Formula  Space group  Theory  N(E) within ~0.4 eV of E$_{F}$ [states/eV per atom]
CuNiPtMo9  P4mm, No. 99  GGA-PBEsol  0.770